Simulation summary

Q: What does PET-OMAD-S (machine-learned potential) give for monoclinic In2Au3Pt (C2/m) (remark: doubtful: it relaxed to a cell whose proportions differ from the given one's by over 8%; without LO-TO splitting)?
A: The ω_max(Γ) is 183 1/cm.

Task: estimate the DFT-PBEsol result for cubic InAgCa2 (Fm-3m) (remark: without LO-TO splitting).
Answer: ω_max(Γ) 188 1/cm

Task: estimate the SevenNet-l3i5 (machine-learned potential) result for rhombohedral Co6Ru (R-3) (remark: without LO-TO splitting).
Answer: ω_max(Γ) 277 1/cm

Q: What does DFT-PBEsol give for tetragonal Rh8Ru (I4/mmm) (remark: without LO-TO splitting)?
A: The ω_max(Γ) is 241 1/cm.